Task: estimate the evGW@r2SCAN result for MgS2 (Pa-3).
Answer: calculated band gap 4.7 eV

Task: estimate the HSE06 result for TiPtCoAl (F-43m) (remark: not the ground state).
Answer: magnetization M 0.5 μ_B/atom

Task: estimate the r2SCAN result for PdRuF6 (R-3) (under biaxial strain of +1% in the (0001) plane) (remark: doubtful: two programs disagree under PBEsol).
Answer: magnetization M 0.0 μ_B/atom

Task: estimate the PBEsol result for Sc2ZrAgCu2Al3 (Amm2).
Answer: average DOS within approximately ±0.2 eV of the Fermi level 0.691 states/eV per atom, G_Hill 49.35 GPa, VRH Young's modulus 128.8 GPa, Poisson's ratio (Voigt–Reuss–Hill average) 0.305, speed of sound (longitudinal, polycrystalline) 5.713 km s⁻¹ and S-wave velocity of the polycrystalline material 3.024 km s⁻¹

Q: What does PBEsol give for ordered Mg0.5Hg0.5S (R3m)?
A: The calculated band gap is 0.7 eV.

Q: What does PBEsol give for SrAg2Se2 (I4/mmm)?
A: The volume is 23 A^3/atom.

Task: estimate the r2SCAN result for ZrPd2Zn (P6_3/mmc).
Answer: average DOS within approximately ±0.2 eV of the Fermi level 0.511 states/eV per atom

Task: estimate the PBEsol result for Ca3Pt2Au (P4/mmm).
Answer: bulk modulus K 70 GPa

Task: estimate the r2SCAN result for Mg2Cd4S3Se3 (P3m1) (under biaxial strain of +2% in the (0001) plane).
Answer: static dielectric constant κ 9

Task: estimate the PET-OMAD-S (machine-learned potential) result for Rb2NaCaF6 (Fm-3m) (pressure: 6 GPa).
Answer: volume 15 A^3/atom

Task: estimate the r2SCAN0 result for CdBe3S3Se (Pmm2).
Answer: calculated band gap 4.5 eV

Task: estimate the DD-RSH-CAM result for Li2BaHfO4 (I-42m) (at the lattice parameters of Li2BaTiO4).
Answer: calculated Eg (direct) 7.340 eV

Task: estimate the r2SCAN+D3(BJ)-ATM result for Rb2CdF4 (I4/mmm) (under biaxial strain of +0.8% in the (001) plane).
Answer: lowest zone-centre optic mode frequency (negative when imaginary) 57.23 cm-1, average ε∞ 2.155, directionally averaged long-wavelength refractive index 1.468 and ne − no -0.001

Task: estimate the HISS result for BaIrRhO6 (P312).
Answer: volume 15 A^3/atom

Task: estimate the r2SCAN result for In4AlPAs4 (Imm2) (+3% axial strain in the [100] direction).
Answer: lowest zone-centre optic mode frequency (negative when imaginary) 47.86 cm-1

Task: estimate the SOGGA result for CdZnSeTe (Pmm2).
Answer: calculated Eg (direct) 0.543 eV